HSE06+D3(BJ) predicts that Hf6TeSe3 (space group Amm2) (+1.5% biaxial strain in the (001) plane) has a density of states within about 0.2 eV of the Fermi level of 0.289 states/eV per atom, an energy relative to the unstrained cell of 8.183 meV/atom and a mean in-plane stress, positive in tension of 4.114 GPa.
PET-OMat-S (machine-learned potential) predicts that orthorhombic Al₂In₂NPAs₂ (space group Amm2) has a volume of 21.8 Å³/atom.
PBEsol predicts that monoclinic AgHgInSe₃ (space group Cm) has a bulk modulus of 53 GPa.
r2SCAN predicts that tetragonal ordered MgSe₀.₂₅Te₀.₇₅ (space group I4̄2m) (+0.8% biaxial strain in the (001) plane) has a static permittivity of 7.3.